{"formula": "Hf3Ge2", "sg": "P4/mbm", "case": "Nb substituting for Hf (4-fold site), 1 in 18", "xc": "SCAN", "remark": "doubtful: it includes the strain energy of another functional's geometry", "substitution energy [eV]": 0.03}
{"formula": "InAl3AsPSb2", "sg": "Pmm2", "case": "Si_As, 1 in 4", "xc": "r2SCAN", "remark": "doubtful", "substitution energy [eV]": 1.93}
{"formula": "Mo2S2SeTe", "sg": "P3m1", "case": "Bi_Se, 1 in 4", "xc": "PBE+D3(BJ)", "substitution energy [eV]": 1.94}
{"formula": "Mg2BeZn2S5", "sg": "R3m", "case": "Cl_S (next to 1 Be and 3 Zn), 1 in 20", "xc": "PET-OMat-S (machine-learned potential)", "substitution energy [eV]": 0.72}